Simulation summary

| crystal | space group | case | functional | result |
|---|---|---|---|---|
| SnTe5 | - | thin film exposing the (100) face, about 11 Å thick, with Se for the outermost Te | PBEsol | workfunction 5.50 eV |
| monoclinic Rb2CaThSe4 | P2/m | - | HSE06 | computed largest gap near E_F 2.793 eV; computed E_LUMO − E_HOMO 2.793 eV |